DFT results

Task: estimate the B3LYP-D4/C-PCM result for the Si(SiH₃)₂F-SiH₃ cluster (model of silicon) at the intermediate of aqueous oxidation of its Si-Si bond by H₂SO₅ (3 further explicit waters, etchant at 1 mol/L, its parts already together, multistep oxidation; at this point: adduct).
Answer: Si–Si distance to the leaving group 2.372 angstrom, length of the new Si-O bond 1.884 angstrom and angle θ between the newly formed bond and the bond to the leaving group (LG) 81 deg